First-principles data

## α-cristobalite SiO₂(101) terminated by 4.9 non-geminal single silanol groups per nm², reaction O-H* + FeCp2 → O-Fe(C5H5)* + CpH (first ligand exchange), 1.63 nm² cell
ωB97M-V//r2SCAN+rVV10 results
remark: not checked against measurements
adsorption energy before reaction (negative if bound): -0.77 eV
reaction energy (from the separated reactants to the separated products): 0.61 eV
reaction energy (from the separated reactants to the separated products, at the best site found): 0.48 eV

## Ge(111) surface with each topmost Ge atom bonded to one H atom, etch step (*Ge)GeH3 + HCl(g) → *GeH + GeH3Cl(g) (HCl breaking the last Ge-Ge back bond), 1.25 nm² cell
HSE06-D3(BJ)//r2SCAN+rVV10 results
remark: not checked against measurements
adsorption energy before reaction (negative if bound): -0.17 eV
reaction energy (from the separated reactants to the separated products): 0.08 eV
reaction energy (from the separated reactants to the adsorbed products, before desorption): -0.22 eV
desorption energy of the gaseous product: 0.30 eV